DFT results

- rhombohedral TaIr3 [No. 166]: MACE-MPA-0 (machine-learned potential) heat of formation -0.6 eV atom⁻¹
- VSn3S7Se [P3m1]: r²SCAN magnetic moment per atom 0.1 μ_B/atom
- orthorhombic CuAgNi2Al2 [No. 38]: EAM (force field) (remark: doubtful: it relaxed to a cell whose proportions differ from the given one's by over 8%; without LO-TO splitting) highest phonon wavenumber at q = 0 (without LO–TO splitting) 274 1/cm
- trigonal SrZrTeO6 [No. 149], under 3 GPa: LDA effective mass of electrons 0.55 m_e
- triclinic C9H7As3 [No. 2], under 4 GPa: r2SCAN+D3(BJ) (remark: without LO-TO splitting) highest phonon wavenumber at q = 0 (without LO–TO splitting) 3234 1/cm
- CuZnTe2 [P3m1]: r²SCAN N(E) within ~0.2 eV of E_F 0.488 states/eV per atom, mean Fermi velocity ⟨v_F⟩ 4.726 10⁵ m/s
- TaIrCoCu [F-43m]: MS-PBEl heat of formation -0.2 eV atom⁻¹
- cubic RhPtNiGa [No. 216], ε_biax = +2.25% in the (110) plane: PBEsol magnetic moment per atom 0.2 μ_B/atom
- Sc4Y3Te [Cmmm]: AM05 calculated energy band gap 0.0 eV
- Ba2GeSe4 [P21/m], +3% biaxial strain in the (100) plane: r²SCAN first-shell Ge bond distance (max.) 2.371 Å, out-of-plane strain normal to (100) -3.389 %
- rhombohedral MgLa2SiO6 [No. 148], ε_biax = -3.6% in the (0001) plane: PBEsol0 calculated energy band gap 5.8 eV
- tetragonal Ba2Pt4GeSb3 [No. 115], ε_biax = +1.6% in the (110) plane: r²SCAN cell parameter a 4.707 Å, length of lattice vector c 10.74 Å, crystal density 10.43 g/cm³, mean distance to the closest neighbouring atom 2.855 Å, shortest Pt–X distance (X in the first shell) 2.654 Å, first-shell Pt bond distance (max.) 2.790 Å